Computed values

crystal & symmetry & case & functional & result \\
\hline
BaSr2RhO5 & Immm & - & PBEsol+DMFT & largest long-lived d-shell local moment in the paramagnetic state 0.520 μB; maximum instantaneous local moment of a d shell 1.385 μB; quasiparticle mass enhancement 1.603 \\
BaMgAu & - & (101) film, about 12 Å thick (on the ordered crystal's own axes), with Ge for the outermost Au & HSE06 & D(E) averaged from about 0.2 eV below to about 0.2 eV above EF 0.552 states/eV per atom \\